{"compound": "PtNiGe2", "space_group": "Pmc21, no. 26", "system": "-2.4% biaxial strain in the (001) plane", "method": "WC", "DOS within ~0.2 eV of E_F [states/eV per atom]": 0.283}
{"compound": "Co4Ni3Cu", "space_group": "Pmmm, no. 47", "system": "at 6 GPa", "method": "GGA-PBE", "DOS within ~0.2 eV of E_F [states/eV per atom]": 1.153, "spin polarization around the Fermi energy [%]": -73.05, "maximum site-projected spin moment [Bohr magnetons]": 1.749}
{"compound": "PbTiNAs", "space_group": "P3m1, no. 156", "method": "LDA", "DOS within ~0.2 eV of E_F [states/eV per atom]": 0.421, "Fermi-surface average of v_F [10⁵ m/s]": 7.481}
{"compound": "Be3Mn", "space_group": "Pm-3m", "method": "LDA", "DOS within ~0.2 eV of E_F [states/eV per atom]": 0.549, "Fermi-surface average of v_F [10⁵ m/s]": 2.703, "spin polarization around the Fermi energy [%]": 61.46, "maximum site-projected spin moment [Bohr magnetons]": 0.750}
{"compound": "FePt3B4", "space_group": "Cm", "method": "GGA-PBEsol", "DOS within ~0.2 eV of E_F [states/eV per atom]": 0.318, "spin polarization around the Fermi energy [%]": 19.51, "maximum site-projected spin moment [Bohr magnetons]": 0.337}
{"compound": "AlNbBi2Cl2", "space_group": "P2/m, no. 10", "method": "r2SCAN+rVV10", "DOS within ~0.2 eV of E_F [states/eV per atom]": 0.635}
{"compound": "CdSnTe3", "space_group": "R3m", "system": "+3% uniaxial strain along [1-100]", "method": "GGA-PBE", "DOS within ~0.2 eV of E_F [states/eV per atom]": 0.577, "elastic strain energy [meV per atom]": 2.922, "uniaxial stress (+ tensile, − compressive) [GPa]": 1.114}
{"compound": "Fe3C2", "space_group": "I4/mmm", "system": "+0.5% biaxial strain in the (001) plane", "method": "GGA-PBE", "DOS within ~0.2 eV of E_F [states/eV per atom]": 0.974, "spin polarization around the Fermi energy [%]": -43.88, "maximum site-projected spin moment [Bohr magnetons]": 2.114, "elastic strain energy [meV per atom]": 0.673, "mean biaxial stress (tension positive) [GPa]": 2.318}